Simulation summary

DFT-HSE06 run on Mg2V3O8 in P63mc finished: calculated minimum direct energy gap = 2.41 eV, crystallographic density Dx = 4.01 g/cm3, energy relative to competing phases = 74 meV per atom
DFT-r2SCAN run on Ba2O4V in I4/mmm finished: largest hopping integral in the frontier d bands = 0.233 eV, on-site energy spread within the frontier d manifold = 0.32 eV, bandwidth W of the frontier d manifold = 2.09 eV, number of dimensions spanned by the strong hopping paths = 2
r2SCAN+U run on Ba4Ni2ScRuO12 in R3m finished: magnetic moment per atom = 0.0 Bohr magnetons per atom
DD-r2SCANH with spin-orbit coupling run on Na4CdOF4 in I4/mmm finished: calculated energy gap = 4.5 eV
DFT-r2SCAN run on O5Pt3Rh in Pm finished: crystallographic density Dx = 11.44 g/cm3, energy relative to competing phases = 65 meV per atom, crystal binding energy relative to isolated atoms = 4.67 eV per atom, Fermi-level density of states = 0.35 per eV per atom
DFT-HSE06 run on BaFe2O3 in I4_1/amd finished: HSE06-calculated average altermagnetic (AM) splitting of opposite-spin bands = 0.178 eV
r2SCAN+rVV10 run on K4HgP2 in R-3m, (10-11) surface finished: E_surf = 0.3 J/m^2
DFT-r2SCAN run on AuFeS4Sr2 in Pccm finished: crystallographic density Dx = 4.35 g/cm3, energy relative to competing phases = 121 meV per atom, crystal binding energy relative to isolated atoms = 4.25 eV per atom, Fermi-level density of states = 0.24 per eV per atom